Relaxed structures from a DFT study of Ga on Al's site near the interface of Al2O3 on Al0.25Ga0.75N(0001)

They can include metastable forms and reference structures, such as a clean host or a free molecule. Learned potentials proposed many of the starting structures, and made any amorphous part.

A periodic cell (Al70Ga57H4N75O79, charge -1, net moment 1 μB), relaxed in r2SCAN:
285
Lattice="11.4785 0 0 -0.4415 11.47 0 -0.3357 -0.4538 23.5157" pbc="T T T"
N 3.492 0.885 0.007
N 5.575 3.178 0.025
N 8.719 2.398 0.141
N 2.526 3.999 0.117
N 10.947 4.798 0.107
N 7.841 5.496 0.057
N 0.799 10.091 0.053
N 0.354 1.684 0.185
N 4.709 6.291 0.197
N 6.918 8.594 0.177
N 6.534 0.164 0.308
N 1.735 7.082 0.268
N 10.038 7.846 0.318
N 3.949 9.329 0.251
N 9.111 10.922 0.322
Al 5.173 1.458 0.722
Ga 2.179 2.177 0.72
Ga 10.473 3.007 0.743
Ga 7.347 3.72 0.683
Ga 4.319 4.464 0.763
Ga 1.217 5.255 0.802
Ga 9.568 6.002 0.807
Ga 6.537 6.764 0.778
Al 3.484 7.573 0.841
Ga 0.353 8.352 0.847
Ga 2.562 10.623 0.756
Ga 10.955 11.341 0.801
Al 8.281 0.72 0.875
Ga 8.665 9.092 0.896
Al 5.665 9.837 0.857
N 5.167 1.393 2.663
N 2.15 2.167 2.693
N 10.511 2.969 2.694
N 7.392 3.727 2.678
N 4.311 4.49 2.719
N 6.518 6.799 2.73
N 3.393 7.559 2.726
N 5.657 9.893 2.741
N 2.548 10.669 2.715
N 10.944 11.372 2.742
N 8.234 0.684 2.751
N 1.235 5.305 2.752
N 9.607 6.014 2.758
N 0.39 8.306 2.786
N 8.72 9.091 2.81
Al 6.498 0.183 3.335
Al 3.44 0.931 3.331
Ga 0.361 1.698 3.349
Ga 8.731 2.476 3.348
Ga 5.634 3.194 3.316
Ga 2.543 3.975 3.339
Ga 4.748 6.283 3.349
Ga 3.865 9.363 3.344
Ga 10.945 4.746 3.376
Ga 7.827 5.502 3.355
Al 1.679 7.045 3.371
Ga 10.065 7.807 3.38
Ga 6.948 8.579 3.403
Ga 0.804 10.115 3.392
Ga 9.159 10.892 3.388
N 6.519 0.176 5.234
N 3.404 0.893 5.247
N 0.31 1.721 5.308
N 8.782 2.475 5.307
N 5.643 3.213 5.273
N 2.543 3.975 5.291
N 10.924 4.704 5.336
N 7.808 5.544 5.309
N 4.794 6.314 5.306
N 1.663 7.035 5.268
N 10.032 7.838 5.33
N 3.837 9.385 5.294
N 0.824 10.126 5.338
N 9.169 10.836 5.34
N 6.988 8.56 5.354
Ga 8.283 0.678 5.92
Ga 5.175 1.428 5.897
Ga 2.097 2.191 5.939
Al 10.502 2.957 5.942
Ga 7.413 3.732 5.913
Ga 4.318 4.506 5.886
Ga 1.221 5.254 5.946
Ga 9.604 6.025 5.918
Al 6.528 6.805 5.908
Ga 3.427 7.579 5.914
Ga 0.346 8.326 5.935
Al 8.733 9.085 5.929
Ga 5.63 9.866 5.912
Al 2.55 10.63 5.92
Ga 11.386 -0.083 5.957
N 5.163 1.445 7.848
N 4.27 4.495 7.83
N 6.533 6.807 7.796
N 8.753 9.098 7.826
N 2.569 10.603 7.82
N -0.058 -0.051 7.917
N 8.284 0.703 7.879
N 2.059 2.226 7.921
N 10.495 2.901 7.854
N 7.439 3.7 7.868
N 1.252 5.224 7.924
N 9.619 6.012 7.862
N 3.433 7.623 7.869
N 0.348 8.316 7.886
N 5.584 9.873 7.861
Ga 5.628 3.236 8.436
Ga 4.758 6.298 8.414
Ga 6.963 8.617 8.439
Ga 6.503 0.19 8.497
Ga 3.4 0.918 8.501
Al 0.33 1.689 8.534
Al 8.745 2.445 8.454
Al 2.573 3.969 8.474
Ga 10.908 4.717 8.502
Ga 7.842 5.524 8.466
Ga 1.678 7.052 8.506
Ga 10.059 7.793 8.508
Al 3.856 9.376 8.47
Ga 0.809 10.095 8.536
Ga 9.195 10.885 8.499
N 8.768 2.46 10.338
N 4.769 6.278 10.338
N 5.604 3.272 10.377
N 2.656 3.978 10.387
N 7.816 5.538 10.419
N 6.939 8.696 10.376
N 3.858 9.412 10.371
N 9.216 10.885 10.449
N 6.464 0.199 10.46
N 3.381 0.881 10.473
N 0.304 1.684 10.487
N 10.874 4.691 10.481
N 1.692 7.029 10.484
N 10.063 7.76 10.46
N 0.854 10.048 10.507
Ga 7.408 3.717 10.91
Ga 1.232 5.197 10.883
Ga 5.134 1.51 11.022
Ga 2.095 2.218 11.035
Al 10.448 2.924 11.027
Al 4.381 4.562 10.986
Ga 6.506 6.864 10.956
Ga 3.492 7.595 10.974
Ga 8.75 9.108 10.997
Al 5.597 9.905 10.988
Ga 8.278 0.681 11.064
Ga 0.342 8.259 11.149
Al 2.558 10.598 11.113
Ga -0.057 -0.178 11.183
Ga 9.544 6.007 11.178
H 8.28 0.693 12.599
O 1.183 5.015 12.721
O 6.6 7.338 12.728
O 5.345 9.896 12.732
O 10.349 2.936 12.847
O 7.337 3.393 12.751
O 4.729 4.762 12.755
O 3.867 7.477 12.784
O 9.065 8.973 12.827
O 4.778 2.014 12.854
O 2.602 10.789 12.914
O 1.935 2.342 12.963
O 9.006 6.117 13.019
O -0.243 10.74 12.998
O 0.234 7.895 13.065
Al 5.703 3.4 13.623
Al 8.157 7.655 13.555
Ga 0.529 3.487 13.662
Al 5.322 8.279 13.694
Al 8.736 2.858 13.764
Al 3.974 6.031 13.807
Al 0.837 6.385 13.79
Al 4.179 10.72 13.832
Al 10.575 9.209 13.943
Al 3.37 2.139 13.983
Al 1.147 11.179 14.184
O 8.688 1.283 14.634
O -0.364 5.439 14.66
O 2.399 6.175 14.679
O 5.546 0.393 14.823
O 4.165 3.523 14.849
Al 9.332 5.721 14.802
O 6.961 8.56 14.76
O 5.103 6.763 14.917
O 4.244 9.295 14.869
O 3.103 0.689 15.015
O 0.44 0.846 15.044
O 9.57 7.623 15.003
O 6.713 2.912 15.08
O 9.049 3.962 15.064
O 0.756 9.686 15.138
O 9.48 10.205 15.122
Al 10.172 0.458 15.253
Al 7.046 1.081 15.44
O 0.89 3.388 15.461
O 7.522 5.847 15.538
Al 8.008 9.542 15.842
Al 6.505 7.232 16.012
Al 7.506 4.138 16.191
Al 4.509 0.752 16.363
Al -0.125 4.764 16.356
Al 2.342 6.348 16.447
O 7.264 11.007 16.413
Al 0.553 1.933 16.57
Al 4.35 3.862 16.591
Al 4.023 9.025 16.559
O 2.503 8.103 16.741
O 10.315 1.272 16.79
O 9.735 5.708 16.847
Al 0.989 9.135 16.782
Al 9.635 7.488 16.92
O 6.15 1.343 17.04
O 0.745 6.126 16.969
O 7.974 8.179 16.996
O 3.814 2.268 17.141
O 5.933 4.413 17.234
O 5.302 7.939 17.221
O 3.277 5.118 17.297
O 10.807 8.786 17.304
O 3.954 10.658 17.3
O -0.225 3.41 17.559
O 8.488 3.701 17.675
Al 7.161 0.29 17.935
O 1.505 1.323 18
Al 9.61 2.384 17.956
O 1.575 9.816 18.369
Al 9.073 5.252 18.567
O 8.483 1.11 18.652
Al 3.27 2.238 18.823
O 9.725 7.144 18.884
Al 5.066 7.579 18.945
Al 10.269 9.197 18.989
Al 1.517 -0.082 19.109
Al 5.889 4.545 19.058
O 5.899 10.707 19.09
O 2.099 3.594 19.203
Al 2.926 5.219 19.248
O 8.675 10.025 19.198
Al 4.083 10.571 19.217
O -0.635 10.916 19.188
Al 0.272 3.366 19.339
O 4.649 5.917 19.307
O 3.745 8.732 19.259
O 1.702 6.567 19.384
O 3.401 0.528 19.469
O 10.555 2.059 19.487
O 4.785 3.191 19.53
O 10.639 4.85 19.497
Al 1.952 8.37 19.53
Al 9.842 0.387 19.561
O 7.525 5.13 19.573
Al -0.172 6.578 19.688
Al 7.105 9.6 19.716
O 6.498 8.006 19.799
O 0.131 8.432 19.953
O 1.581 -0.341 21.018
O 6.708 1.992 21.205
O 0.541 3.529 21.215
O 3.043 5.029 21.172
O 3.985 10.53 21.188
O 9.283 0.523 21.285
O 2.052 8.596 21.347
O 3.394 2.202 21.418
Al 5.221 2.849 21.422
O 5.789 4.676 21.413
O 8.928 3.766 21.462
Al 7.585 5.046 21.517
O 10.821 6.291 21.454
O 7.227 9.674 21.487
Al 3.181 0.376 21.55
O 8.016 6.842 21.598
O 4.818 7.556 21.587
O 10.012 9.196 21.601
Al 0.472 9.518 21.625
Al 10.586 4.468 21.711
Al 8.326 2.036 21.763
Al 2.231 3.553 21.757
Al 4.464 5.81 21.848
Al 6.621 7.989 21.752
Al 3.673 8.923 21.907
Al 9.626 7.458 22.008
Al 8.739 10.393 22.023
H 0.014 1.206 22.679
H 6.226 -0.308 22.797
H 1.362 6.649 22.763

A periodic cell (Al70Ga57H4N75O79), relaxed in r2SCAN:
285
Lattice="11.4785 0 0 -0.4415 11.47 0 -0.3357 -0.4538 23.5157" pbc="T T T"
N 3.491 0.885 0.017
N 5.579 3.173 0.033
N 2.523 3.997 0.102
N 10.953 4.784 0.145
N 7.847 5.489 0.064
N 0.803 10.087 0.064
N 0.355 1.679 0.199
N 8.724 2.397 0.151
N 4.712 6.287 0.207
N 6.923 8.592 0.186
N 6.535 0.16 0.315
N 1.734 7.075 0.276
N 10.045 7.837 0.314
N 3.949 9.324 0.256
N 9.118 10.926 0.315
Al 5.174 1.453 0.728
Ga 2.181 2.177 0.721
Ga 7.346 3.715 0.693
Ga 10.473 2.992 0.769
Ga 4.317 4.457 0.761
Ga 1.23 5.249 0.818
Ga 9.568 6 0.82
Ga 6.54 6.761 0.783
Al 3.486 7.57 0.848
Ga 2.567 10.62 0.762
Ga 10.957 11.334 0.81
Al 8.282 0.714 0.878
Ga 0.355 8.348 0.852
Ga 8.671 9.094 0.891
Al 5.665 9.832 0.863
N 5.165 1.384 2.669
N 2.145 2.16 2.695
N 10.507 2.958 2.713
N 7.391 3.718 2.686
N 4.306 4.48 2.72
N 6.517 6.789 2.735
N 3.39 7.549 2.732
N 5.655 9.883 2.747
N 2.546 10.658 2.72
N 10.942 11.361 2.749
N 8.233 0.673 2.755
N 1.234 5.294 2.763
N 9.604 6.006 2.767
N 0.386 8.295 2.79
N 8.72 9.082 2.808
Al 6.496 0.173 3.34
Al 3.436 0.922 3.335
Ga 5.63 3.184 3.32
Ga 2.542 3.964 3.348
Ga 3.863 9.354 3.35
Ga 0.36 1.686 3.359
Ga 8.724 2.464 3.36
Ga 10.942 4.737 3.385
Ga 7.823 5.492 3.365
Ga 4.745 6.272 3.352
Al 1.676 7.035 3.379
Ga 10.061 7.799 3.387
Ga 6.947 8.57 3.407
Ga 0.801 10.104 3.396
Ga 9.155 10.881 3.395
N 6.512 0.163 5.237
N 3.395 0.88 5.248
N 0.301 1.706 5.313
N 8.77 2.461 5.315
N 5.635 3.2 5.274
N 2.533 3.961 5.296
N 10.915 4.691 5.341
N 7.8 5.529 5.315
N 4.786 6.299 5.308
N 1.654 7.021 5.273
N 10.023 7.823 5.335
N 3.831 9.371 5.297
N 0.815 10.109 5.339
N 9.159 10.822 5.344
N 6.979 8.546 5.356
Ga 8.272 0.664 5.931
Ga 5.167 1.414 5.899
Ga 2.089 2.173 5.946
Al 10.491 2.942 5.949
Ga 7.402 3.718 5.925
Ga 4.311 4.491 5.892
Ga 9.594 6.01 5.928
Al 6.519 6.791 5.915
Ga 3.419 7.565 5.917
Ga 0.336 8.31 5.94
Al 8.723 9.07 5.937
Ga 5.623 9.854 5.919
Al 2.541 10.614 5.922
Ga 11.377 -0.101 5.961
Ga 1.211 5.239 5.952
N 5.15 1.427 7.841
N 4.259 4.476 7.829
N 6.521 6.79 7.803
N 8.739 9.077 7.832
N 2.554 10.581 7.817
N -0.073 -0.077 7.914
N 8.271 0.686 7.887
N 2.046 2.204 7.918
N 10.481 2.885 7.856
N 7.422 3.682 7.877
N 1.236 5.206 7.923
N 9.603 5.992 7.87
N 3.42 7.602 7.867
N 0.334 8.293 7.886
N 5.573 9.859 7.865
Ga 4.745 6.278 8.419
Ga 6.485 0.18 8.515
Ga 3.393 0.894 8.502
Al 0.313 1.664 8.534
Al 8.731 2.428 8.468
Ga 5.609 3.21 8.451
Al 2.559 3.949 8.473
Ga 10.893 4.696 8.507
Ga 7.824 5.504 8.481
Ga 1.667 7.032 8.51
Ga 10.044 7.774 8.514
Ga 6.947 8.602 8.452
Al 3.844 9.357 8.472
Ga 0.796 10.072 8.536
Ga 9.179 10.865 8.507
N 4.75 6.257 10.337
N 8.751 2.444 10.351
N 5.576 3.243 10.383
N 2.635 3.957 10.375
N 7.794 5.514 10.434
N 6.917 8.681 10.388
N 3.841 9.388 10.365
N 6.437 0.198 10.471
N 3.364 0.845 10.455
N 0.277 1.65 10.47
N 10.86 4.666 10.482
N 1.679 7.003 10.483
N 10.045 7.736 10.461
N 0.833 10.013 10.498
N 9.194 10.86 10.453
Ga 7.374 3.687 10.927
Ga 1.221 5.17 10.886
Ga 2.085 2.178 11.012
Al 10.437 2.894 11.038
Al 4.359 4.536 10.987
Ga 6.48 6.846 10.969
Ga 3.48 7.578 10.978
Ga 8.73 9.086 11.011
Al 5.572 9.904 10.997
Ga 8.254 0.663 11.076
Ga 5.084 1.498 11.095
Al 2.536 10.569 11.11
Ga -0.075 -0.212 11.181
Ga 9.531 5.982 11.172
Ga 0.326 8.225 11.158
H 8.293 0.659 12.611
O 4.721 4.747 12.74
O 1.149 4.988 12.72
O 6.574 7.327 12.74
O 5.301 9.943 12.733
O 7.283 3.328 12.754
O 3.867 7.475 12.784
O 9.053 8.925 12.834
O 4.651 1.973 12.903
O 1.867 2.287 12.861
O 10.335 2.923 12.867
O 2.552 10.727 12.902
O 9.032 6.087 13.029
O -0.264 10.663 12.979
O 0.21 7.808 13.061
Al 5.614 3.319 13.635
Al 8.133 7.619 13.56
Ga 0.534 3.451 13.667
Al 5.287 8.333 13.692
Al 8.699 2.841 13.764
Al 4.008 6.02 13.798
Al 0.84 6.328 13.82
Al 4.123 10.83 13.847
Al 10.563 9.149 13.96
Al 3.035 2.286 14.225
Al 1.142 11.072 14.155
O 8.69 1.275 14.647
O -0.286 5.231 14.742
O 2.42 6.158 14.659
O 6.957 8.571 14.748
Al 9.348 5.688 14.796
O 5.586 0.4 14.857
O 4.172 3.596 14.861
O 5.079 6.793 14.941
O 4.246 9.359 14.863
O 3.139 0.618 15.005
O 0.458 0.729 15.045
O 8.994 3.965 15.048
O 9.632 7.579 15
O 6.689 2.911 15.091
O 0.724 9.572 15.112
O 9.459 10.193 15.119
O 1.522 3.031 15.22
Al 10.185 0.446 15.252
Al 7.057 1.105 15.464
O 7.528 5.881 15.534
Al 7.972 9.579 15.829
Al 6.496 7.256 16.006
Al 7.473 4.16 16.164
Al 4.542 0.77 16.359
Al 2.418 6.439 16.403
O 7.269 11.032 16.443
Al 0.698 1.93 16.489
Al -0.158 5.049 16.535
Al 4.334 3.906 16.596
Al 4.077 9.094 16.552
O 10.381 1.399 16.714
O 2.596 8.16 16.735
O 0.743 6.482 16.824
Al 0.978 9.027 16.768
O 9.719 5.776 16.857
Al 9.613 7.561 16.914
O 7.963 8.216 16.979
O 6.168 1.38 17.074
O 3.828 2.291 17.124
O 5.923 4.45 17.239
O 5.329 7.983 17.233
O 3.222 5.151 17.299
O 10.766 8.851 17.321
O 3.997 10.696 17.336
O 0.062 3.518 17.353
O 8.518 3.754 17.643
Al 9.567 2.387 17.888
Al 7.154 0.304 17.956
O 1.551 1.33 17.997
O 1.563 9.787 18.355
O 8.508 1.124 18.624
Al 9.057 5.297 18.579
Al 3.287 2.232 18.809
O 9.698 7.169 18.901
Al 5.075 7.601 18.946
Al 10.28 9.245 19.005
Al 1.549 -0.091 19.088
Al 5.888 4.553 19.064
O 5.919 10.73 19.13
Al 0.323 3.412 19.241
O 2.145 3.602 19.225
O 8.692 10.065 19.23
Al 4.107 10.582 19.241
O -0.615 10.963 19.194
O 10.713 4.898 19.306
Al 2.933 5.247 19.253
O 4.654 5.932 19.298
O 3.756 8.746 19.294
O 10.579 2.14 19.355
O 1.684 6.574 19.351
Al 9.875 0.444 19.549
O 3.412 0.527 19.483
O 4.804 3.187 19.532
Al 1.957 8.379 19.53
O 7.529 5.128 19.584
Al -0.187 6.603 19.691
Al 7.125 9.611 19.729
O 6.507 8.02 19.808
O 0.126 8.441 19.965
O 1.595 -0.352 21.021
O 6.726 2.007 21.212
O 0.532 3.555 21.171
O 3.041 5.057 21.175
O 3.994 10.537 21.211
O 9.33 0.565 21.277
O 3.403 2.209 21.428
Al 5.227 2.85 21.421
O 5.791 4.68 21.418
O 10.78 6.242 21.426
O 2.053 8.581 21.354
O 8.955 3.773 21.455
Al 7.589 5.048 21.526
O 7.244 9.685 21.501
Al 3.185 0.38 21.557
O 8.01 6.842 21.607
O 4.828 7.558 21.599
O 10.022 9.195 21.613
Al 0.483 9.518 21.636
Al 2.229 3.562 21.728
Al 8.338 2.048 21.777
Al 10.602 4.441 21.78
Al 6.625 8 21.759
Al 4.469 5.816 21.86
Al 3.675 8.921 21.907
Al 9.623 7.452 22.002
Al 8.761 10.414 22.009
H 0.008 1.2 22.693
H 6.225 -0.317 22.804
H 1.374 6.64 22.77

A periodic cell (Al70Ga57H4N75O79), relaxed in r2SCAN:
285
Lattice="11.4785 0 0 -0.4415 11.47 0 -0.3357 -0.4538 23.5157" pbc="T T T"
N 3.492 0.888 0.018
N 5.578 3.18 0.041
N 2.529 4.001 0.125
N 10.949 4.799 0.114
N 7.844 5.498 0.069
N 0.801 10.093 0.063
N 0.356 1.685 0.197
N 8.723 2.401 0.151
N 4.712 6.293 0.207
N 6.921 8.595 0.187
N 6.536 0.166 0.317
N 1.736 7.083 0.278
N 10.04 7.846 0.327
N 3.949 9.331 0.258
N 9.114 10.923 0.33
Al 5.175 1.46 0.728
Ga 2.181 2.18 0.724
Ga 10.475 3.01 0.748
Ga 7.349 3.722 0.688
Ga 4.322 4.466 0.768
Ga 1.219 5.257 0.805
Ga 9.571 6.003 0.81
Ga 6.54 6.766 0.782
Al 3.486 7.575 0.847
Ga 2.565 10.625 0.76
Ga 10.956 11.342 0.805
Al 8.283 0.722 0.88
Ga 0.354 8.354 0.851
Ga 8.667 9.094 0.9
Al 5.666 9.839 0.862
N 5.169 1.394 2.672
N 2.151 2.17 2.7
N 10.514 2.972 2.703
N 7.396 3.728 2.688
N 4.313 4.492 2.728
N 6.521 6.8 2.737
N 3.395 7.561 2.734
N 5.659 9.894 2.748
N 2.55 10.67 2.722
N 10.947 11.373 2.749
N 8.238 0.685 2.759
N 1.237 5.306 2.758
N 9.61 6.015 2.765
N 0.392 8.308 2.793
N 8.723 9.092 2.817
Al 6.501 0.185 3.339
Al 3.441 0.933 3.335
Ga 5.637 3.195 3.319
Ga 2.546 3.977 3.342
Ga 3.868 9.365 3.346
Ga 0.363 1.7 3.352
Ga 8.733 2.477 3.352
Ga 10.948 4.748 3.379
Ga 7.83 5.504 3.357
Ga 4.75 6.285 3.352
Al 1.68 7.046 3.375
Ga 10.067 7.808 3.382
Ga 6.95 8.581 3.406
Ga 0.806 10.117 3.395
Ga 9.162 10.893 3.39
N 6.521 0.179 5.239
N 3.405 0.897 5.253
N 0.312 1.723 5.312
N 8.784 2.477 5.312
N 5.645 3.215 5.277
N 2.543 3.978 5.296
N 10.927 4.706 5.34
N 7.811 5.546 5.312
N 4.795 6.316 5.31
N 1.665 7.037 5.274
N 10.035 7.84 5.333
N 3.84 9.387 5.298
N 0.826 10.127 5.342
N 9.172 10.839 5.344
N 6.99 8.563 5.357
Ga 8.285 0.68 5.921
Ga 5.177 1.431 5.898
Ga 2.099 2.192 5.941
Al 10.505 2.959 5.945
Ga 7.415 3.735 5.914
Ga 4.32 4.508 5.887
Ga 1.222 5.256 5.948
Ga 9.606 6.027 5.919
Al 6.53 6.807 5.909
Ga 3.429 7.581 5.915
Ga 0.347 8.328 5.936
Al 8.735 9.087 5.93
Ga 5.633 9.868 5.913
Al 2.552 10.632 5.922
Ga 11.389 -0.082 5.958
N 5.166 1.447 7.849
N 4.272 4.497 7.829
N 6.536 6.809 7.797
N 8.757 9.099 7.827
N 2.57 10.605 7.823
N -0.055 -0.051 7.918
N 8.288 0.705 7.88
N 2.062 2.228 7.921
N 10.5 2.905 7.857
N 7.441 3.702 7.868
N 1.253 5.227 7.925
N 9.621 6.014 7.862
N 3.435 7.623 7.868
N 0.35 8.317 7.886
N 5.587 9.875 7.861
Ga 5.63 3.238 8.436
Ga 4.761 6.3 8.414
Ga 6.966 8.619 8.44
Ga 6.506 0.191 8.497
Ga 3.403 0.92 8.503
Al 0.334 1.689 8.537
Al 8.748 2.448 8.456
Al 2.576 3.971 8.474
Ga 10.909 4.721 8.503
Ga 7.843 5.526 8.466
Ga 1.681 7.055 8.505
Ga 10.061 7.795 8.508
Al 3.859 9.378 8.471
Ga 0.811 10.097 8.536
Ga 9.197 10.886 8.5
N 8.771 2.463 10.338
N 4.771 6.28 10.335
N 5.605 3.274 10.374
N 2.656 3.981 10.385
N 7.817 5.539 10.416
N 6.943 8.698 10.375
N 3.859 9.413 10.369
N 9.218 10.888 10.448
N 6.465 0.201 10.458
N 3.382 0.886 10.471
N 0.307 1.685 10.488
N 10.876 4.695 10.478
N 1.695 7.032 10.479
N 10.066 7.762 10.456
N 0.855 10.049 10.504
Ga 7.408 3.718 10.911
Ga 1.235 5.201 10.883
Ga 5.136 1.513 11.023
Ga 2.098 2.221 11.04
Al 10.451 2.926 11.029
Al 4.383 4.564 10.987
Ga 6.508 6.865 10.959
Ga 3.497 7.597 10.975
Ga 8.752 9.111 11.001
Al 5.6 9.906 10.989
Ga 8.279 0.684 11.066
Ga 0.344 8.261 11.148
Al 2.56 10.601 11.113
Ga -0.056 -0.179 11.185
Ga 9.544 6.011 11.177
H 8.288 0.691 12.6
O 7.339 3.392 12.747
O 1.187 5.019 12.717
O 6.607 7.34 12.726
O 5.346 9.899 12.731
O 4.776 2.017 12.847
O 10.354 2.943 12.846
O 4.731 4.763 12.752
O 3.872 7.478 12.781
O 9.072 8.971 12.824
O 2.604 10.79 12.91
O 1.934 2.353 12.961
O 9.017 6.117 13.011
O -0.238 10.741 12.992
O 0.242 7.892 13.054
Al 5.704 3.399 13.624
Al 8.165 7.654 13.558
Ga 0.525 3.501 13.669
Al 5.329 8.283 13.697
Al 8.735 2.858 13.767
Al 3.982 6.034 13.807
Al 0.844 6.386 13.793
Al 4.179 10.724 13.835
Al 10.579 9.207 13.949
Al 3.368 2.141 13.983
Al 1.148 11.178 14.187
O 8.692 1.28 14.628
O -0.357 5.426 14.65
O 2.406 6.176 14.676
O 5.548 0.399 14.821
O 4.169 3.523 14.846
Al 9.34 5.718 14.802
O 6.968 8.562 14.757
O 5.11 6.767 14.915
O 4.249 9.297 14.869
O 3.105 0.686 15.01
O 0.442 0.843 15.045
O 9.584 7.62 14.996
O 6.721 2.914 15.075
O 9.055 3.96 15.062
O 0.753 9.678 15.133
O 9.482 10.205 15.12
Al 10.174 0.458 15.258
Al 7.05 1.082 15.441
O 0.897 3.386 15.462
O 7.53 5.85 15.528
Al 8.01 9.546 15.845
Al 6.512 7.234 16.012
Al 7.512 4.141 16.189
Al 4.515 0.755 16.364
Al -0.118 4.766 16.359
Al 2.349 6.354 16.446
O 7.268 11.01 16.416
Al 0.556 1.934 16.573
Al 4.352 3.864 16.59
Al 4.03 9.029 16.56
O 2.51 8.108 16.739
O 10.316 1.278 16.791
O 9.741 5.707 16.842
Al 0.992 9.132 16.782
Al 9.643 7.487 16.92
O 6.154 1.347 17.039
O 0.747 6.141 16.952
O 7.982 8.177 16.991
O 3.816 2.27 17.139
O 5.936 4.418 17.228
O 5.308 7.941 17.223
O 3.277 5.118 17.298
O 10.809 8.789 17.305
O 3.957 10.661 17.302
O -0.217 3.415 17.563
O 8.491 3.706 17.675
Al 7.163 0.295 17.938
O 1.511 1.325 18.003
Al 9.612 2.387 17.96
O 1.576 9.816 18.372
Al 9.077 5.255 18.569
O 8.486 1.113 18.658
Al 3.271 2.239 18.82
O 9.727 7.138 18.883
Al 5.069 7.581 18.947
Al 10.274 9.204 18.987
Al 1.52 -0.08 19.112
Al 5.892 4.546 19.051
O 5.901 10.711 19.094
O 2.104 3.595 19.214
O 8.679 10.025 19.21
Al 4.085 10.573 19.22
O -0.632 10.922 19.193
Al 0.275 3.368 19.344
Al 2.928 5.222 19.252
O 4.652 5.919 19.311
O 3.747 8.733 19.268
O 1.7 6.568 19.384
O 3.402 0.53 19.477
O 10.558 2.063 19.491
O 4.789 3.193 19.532
O 10.641 4.85 19.507
Al 1.952 8.372 19.533
Al 9.845 0.391 19.568
O 7.526 5.129 19.578
Al -0.172 6.58 19.695
Al 7.106 9.605 19.724
O 6.498 8.01 19.807
O 0.128 8.435 19.958
O 1.583 -0.339 21.027
O 6.709 1.991 21.22
O 0.543 3.528 21.224
O 3.044 5.035 21.181
O 3.987 10.533 21.197
O 9.288 0.527 21.295
O 3.401 2.205 21.431
Al 5.223 2.853 21.42
O 5.791 4.676 21.427
O 2.051 8.595 21.354
O 8.929 3.768 21.473
Al 7.586 5.047 21.517
O 10.823 6.293 21.463
O 7.228 9.677 21.497
Al 3.183 0.379 21.553
O 8.017 6.842 21.607
O 4.821 7.558 21.6
O 10.016 9.197 21.617
Al 0.473 9.52 21.629
Al 10.588 4.47 21.712
Al 8.329 2.037 21.769
Al 2.235 3.555 21.759
Al 6.622 7.991 21.756
Al 4.466 5.812 21.855
Al 3.673 8.924 21.909
Al 9.627 7.46 22.014
Al 8.741 10.394 22.027
H 0.016 1.209 22.691
H 6.228 -0.306 22.806
H 1.364 6.651 22.773
